Simulation summary

otherwise H-covered Si(001)-2×1, band of the Ge-Si stretch of SiH2 bonded to C and Ge (one mode per cell) at the reacting site after the step SiH3CH3(g) → SiH2CH3* + H* (at the two atoms of one dimer (bare Ge and bare Ge)), 2.4 nm² cell by r2SCAN+rVV10 (remark: not checked against measurements; this method's intensities are noisy on Si and Ge, and weak ones by twofold or more; the product may have lower forms) => absolute IR intensity A per cell (E-field perpendicular to the surface) 0.0 km/mol
OH-terminated amorphous SiO2 (4.1 OH nm⁻²), band of the bend of OH bonded to Si (mixed with the Si-O stretch of OH bonded to Si; motion of the slab's own bonds; the higher in wavenumber of 2 such; one mode per cell) at the reacting site before the step O-H* + Si(nPr)Cl3 → O-Si(nPr)Cl2* + HCl, 1.5 nm² supercell by rev-vdW-DF2 (remark: not checked against measurements; one small patch, and a learned potential made the glass; less sure, as it couples to atoms that were held) => absolute IR intensity A per cell (E-field perpendicular to the surface) 87 km/mol